DFT results

polar o-HfO$_{2}$ with 6.25% of the cations replaced by Be and 3.12% of the O sites left vacant as compensation, stress-free, one quasi-random Hf30Be2O62 cell by r2SCAN+rVV10 => average effective coordination number of Be 3.4, mean bond length around Be 1.632 angstrom, average effective coordination number of Hf 6.5, mean bond length around Hf 2.120 angstrom, average effective coordination number of O 3.1, mean bond length around O 2.073 angstrom
rocksalt MgO/BeO (001) superlattice, 2 and 2 cation planes in turn, stress-free, space group P4/nmm by r2SCAN+rVV10 (remark: not checked against measurements; the rock-salt cell is probably only metastable; the structure is a saddle, not a minimum) => effective CN of Be atoms 4.2, Δr$_{max}$(Be) from the ideal site 0.13 angstrom, Δr$_{max}$(O) from the ideal site 0.15 angstrom
P42/nmc tetragonal Hf$_{0.5}$Zr$_{0.5}$O$_{2}$, Be on 3.12% of cation sites, compensating O vacancies on 1.56% of O sites, clamped to the polar phase's (111) plane at 0% biaxial strain, in its own lowest orientation, one quasi-random Zr16Hf15BeO63 cell by r2SCAN+rVV10 (remark: the tetragonal cell is distorted, and is tetragonal only on average) => average effective coordination number of Be 3.8, mean bond length around Be 1.660 angstrom, average effective coordination number of Hf 6.6, mean bond length around Hf 2.131 angstrom, average effective coordination number of Zr 6.6, mean bond length around Zr 2.147 angstrom
rocksalt MgO/BeO (001) superlattice, 7 and 1 cation planes in turn, stress-free, space group P21 by r2SCAN+rVV10 (remark: not checked against measurements; functionals give different space groups) => effective CN of Be atoms 2.9, Δr$_{max}$(Be) from the ideal site 0.61 angstrom, Δr$_{max}$(O) from the ideal site 0.32 angstrom
wurtzite BeO with Mg on 16.7% of the cation sites, stress-free, one quasi-random Be40Mg8O48 cell by r2SCAN+rVV10 => average effective coordination number of Be 3.9, mean bond length around Be 1.660 angstrom, average effective coordination number of Mg 4.0, mean bond length around Mg 1.898 angstrom, average effective coordination number of O 3.7, mean bond length around O 1.676 angstrom
Zn-doped wurtzite BeO with Zn on 33.3% of cation sites, stress-free, one quasi-random Be32Zn16O48 cell by r2SCAN+rVV10 => average effective coordination number of Be 3.9, mean bond length around Be 1.670 angstrom, average effective coordination number of Zn 4.0, mean bond length around Zn 1.931 angstrom, average effective coordination number of O 3.4, mean bond length around O 1.707 angstrom
Mg-doped wurtzite BeO with Mg on 25% of cation sites, stress-free, one quasi-random Be36Mg12O48 cell by r2SCAN+rVV10 => average effective coordination number of Be 3.9, mean bond length around Be 1.665 angstrom, average effective coordination number of Mg 4.1, mean bond length around Mg 1.916 angstrom, average effective coordination number of O 3.6, mean bond length around O 1.693 angstrom
rocksalt MgO/BeO (001) superlattice, 4 and 2 cation planes in turn, stress-free, space group Pmn21 by r2SCAN+rVV10 (remark: not checked against measurements; the rock-salt cell is probably only metastable) => effective CN of Be atoms 3.6, Δr$_{max}$(Be) from the ideal site 0.58 angstrom, Δr$_{max}$(O) from the ideal site 0.38 angstrom
monoclinic (P21/c) ZrO2 with Be on 3.12% of the cation sites and compensating vacancies on 1.56% of the O sites, stress-free, one quasi-random Zr31BeO63 cell by r2SCAN+rVV10 => average effective coordination number of Be 3.0, mean bond length around Be 1.572 angstrom, average effective coordination number of Zr 6.6, mean bond length around Zr 2.138 angstrom, average effective coordination number of O 3.3, mean bond length around O 2.110 angstrom
rocksalt MgO/BeO (111) superlattice, 3 and 1 cation planes in turn, stress-free, space group C2/m by r2SCAN+rVV10 (remark: not checked against measurements; the rock-salt cell is probably only metastable) => effective CN of Be atoms 3.4, Δr$_{max}$(Be) from the ideal site 1.07 angstrom, Δr$_{max}$(O) from the ideal site 0.49 angstrom
rutile TiO$_{2}$ with 1 Ti replaced by Be and 2 interstitial hydrogen in a supercell of 16 formula units, lowest arrangement found, stress-free, space group P1 by r2SCAN+rVV10 (remark: not checked against measurements; the rutile cell is partly reconstructed; the rutile cell can't hold a distortion that may lower it) => effective CN of Be atoms 3.8, Δr$_{max}$(Be) from the ideal site 1.62 angstrom, Δr$_{max}$(O) from the ideal site 0.28 angstrom, mean bond distance around H 0.982 angstrom, shortest bond distance involving hydrogen 0.978 angstrom, effective CN of H atoms 1